Within r2SCAN+rVV10, the rhombohedral As(0001)/cubic ScPd3(111) interface is found to have a work of separation W_sep of 1.78 J/m^2, a minimum interfacial distance of 2.40 Å and a ΔΦ (As relative to ScPd3) of -0.142 eV.
CuPd(110) on HfSiO4(100) (zircon structure) was studied in r2SCAN+rVV10 (remark: this method failed a lab check: a work of adhesion's change between two substrates), where its work of separation W_sep equals 1.00 J/m^2, its W_ad (capped at 2γ_metal) equals 1.00 J/m^2 and its Young's contact angle equals 119 deg.
Within r2SCAN+rVV10, the orthorhombic KAs(001)/monoclinic TaON(11-1) interface is found to have a work of separation W_sep of 0.500 J/m^2, a minimum interfacial distance of 2.67 Å and an interface dipole of -2.23 eV.
the cubic Nb3Ge(110)/cubic YZn(110) interface was studied in r2SCAN+rVV10, where its work of separation W_sep equals 3.06 J/m^2, its minimum interfacial distance equals 2.72 Å and its ΔΦ (Nb3Ge relative to YZn) equals -0.0694 eV.
the rhombohedral Ni3S2(01-12)/cubic LaH2(110) interface was studied in r2SCAN+rVV10, where its work of separation W_sep equals 3.15 J/m^2, its minimum interfacial distance equals 1.53 Å and its ΔΦ (Ni3S2 relative to LaH2) equals 2.69 eV.
the bcc Mo(100)/rhombohedral Al2O3(01-12) interface was studied in r2SCAN+rVV10 (remark: this method failed a lab check: work of separation), where its work of separation W_sep equals 1.98 J/m^2.
Within r2SCAN+rVV10, the orthorhombic GaO2H(100)/cubic CdSe(110) interface is found to have a work of separation W_sep of 0.587 J/m^2, a minimum interfacial distance of 2.33 Å and an interface dipole of 0.0258 eV.
the cubic RbH(110)/cubic RbCl(100) interface, coincidence cell 2 was studied in r2SCAN+rVV10, where its work of separation W_sep equals 0.282 J/m^2, its minimum interfacial distance equals 2.86 Å and its interface dipole equals 0.000333 eV.
the TaN(10-10) [P-6m2]/hexagonal LaGa2(10-11) interface, coincidence cell 4 was studied in r2SCAN+rVV10, where its work of separation W_sep equals 1.85 J/m^2, its minimum interfacial distance equals 2.00 Å and its ΔΦ (TaN relative to LaGa2) equals 1.84 eV.
Within r2SCAN+rVV10, the cubic LaTe(100)/hexagonal BaAgP(10-10) interface (remark: this method failed a lab check: work of separation) is found to have a work of separation W_sep of 0.825 J/m^2.
Fm-3m Au(100) on Imma Zn2SnO4(001) [spinel (100)], fit 2 was studied in r2SCAN+rVV10 (remark: this method failed a lab check: work of separation), where its work of separation W_sep equals 1.24 J/m^2.
Ta2O5(110) covered by Cu(111) was studied in r2SCAN+rVV10 (remark: this method failed a lab check: a work of adhesion's change between two substrates), where its work of separation W_sep equals 1.04 J/m^2, its W_ad (capped at 2γ_metal) equals 1.04 J/m^2 and its Young's contact angle equals 116 deg.